formula & space group & case & method & remark & result \\
\hline
Cu$_{2}$Mg(PO$_{4}$)$_{2}$ & P1 & - & r2SCAN+U+rVV10 & - & G-modulus 52 GPa; Young's modulus 132 GPa \\
PtRhTe$_{3}$ & R$\bar{3}$m & - & r2SCAN+D4 & - & formation energy -0.4 eV per atom \\
Tl$_{4}$SiS$_{4}$ & P2$_{1}$/c & - & HSE06 & - & formation energy -0.6 eV per atom \\
Bi6GaO12 & R-3 & - & r2SCAN & - & formation energy -1.2 eV per atom \\
YSi2 & P6/mmm & - & r2SCAN+rVV10 & - & formation energy -0.6 eV per atom \\
Sc$_{2}$GaP & Cmcm & - & Boltzmann equation in r2SCAN+rVV10 & - & relative coherence contribution to the lattice thermal conductivity at 300 K (BTE, r2SCAN) 1.19 %; average phonon linewidth-to-frequency ratio at 300 K from the Boltzmann transport equation with r2SCAN 0.66 % \\
(100)-oriented BaLaInO$_{4}$ surface & Pca2$_{1}$ & - & r2SCAN & - & ionization potential (IP) 4.2 eV \\
Bi$_{4}$MgS$_{7}$ & Cm & - & r2SCAN+rVV10 & - & cell volume per atom 25 A^3/atom \\
ZrRu$_{3}$C & Pm$\bar{3}$m & - & r2SCAN, harmonic & - & lowest Γ-point optical phonon frequency (r2SCAN, negative if imaginary) 156 cm-1; highest q = 0 phonon frequency from the analytic part of the r2SCAN dynamical matrix 504 cm-1; lowest cell-doubling phonon frequency (r2SCAN, negative if imaginary) 127 cm-1; r2SCAN most negative phonon frequency (0 if no imaginary modes) 0 cm-1; maximum phonon frequency (r2SCAN) 727 cm-1; first moment of the normalized r2SCAN phonon density of states 260 cm-1 \\
(110)-oriented Al$_{2}$GeS surface & I$\bar{4}$2d & - & r2SCAN & - & surface energy σ 0.8 J/m² \\
BeCdSn$_{2}$P$_{4}$ & I$\bar{4}$ & temperature: 300, mass of: Be, mass: 300.0 & Boltzmann equation in r2SCAN+rVV10, with Be's mass set to 300 & - & coherence fraction κ$_{C}$/(κ$_{P}$ + κ$_{C}$) at 300 K from r2SCAN BTE calculations with one element's mass modified 0.30 %; r2SCAN BTE 4ph share of heat-carrying phonon scattering at T = 300 K with mass substitution on one element 8.5 %; mean free path above which phonons carry half of the heat at 300 K (Boltzmann transport equation, r²SCAN, altered mass for one element) 225.4 nm; r2SCAN phonon thermal conductivity in the a direction at 300 K from Boltzmann transport theory with one element's mass artificially altered 14.43 W m⁻¹ K⁻¹; phonon thermal conductivity along the b axis at T = 300 K from r²SCAN Boltzmann transport calculations with the mass of one atomic species modified 14.43 W m⁻¹ K⁻¹; r²SCAN Boltzmann transport lattice thermal conductivity κ$_{lat}$ along c at 300 K with an artificial mass for one element 13.69 W m⁻¹ K⁻¹ \\
(1$\bar{1}$0)-oriented Ni$_{7}$PdGe$_{8}$ surface & P$\bar{1}$ & no spin & r2SCAN & perhaps lowered by a distortion & surface energy σ 1.3 J/m² \\